Simulation summary

α-Al2O3, complex of a Zn-for-Al substitution and a Ga-for-Al substitution, charge 0, spin 1/2, about C1 symmetry, nucleus: Al with 6 O at 1.85 to 1.96 Å, 1.92 Å from the atom with the most spin by PBEsol on HSE06 geometries (remark: HSE06, which gave the structure, may spread the hole too far) -> ²⁷Al quadrupolar coupling constant 2.45 MHz, N↑ − N↓ in the atom's Voronoi cell -0.002 electrons
wurtzite AlN (space group P63mc), Li on Al's site next to S on N's site, charge +1, spin 1, about Cs symmetry, nucleus: Al with 4 N at 1.86 to 1.93 Å, 1.93 Å from the atom with the most spin, mean of 2 alike by DD-PBE0 on HSE06 geometries -> ²⁷Al quadrupolar coupling constant 7.74 MHz, N↑ − N↓ in the atom's Voronoi cell 0.004 electrons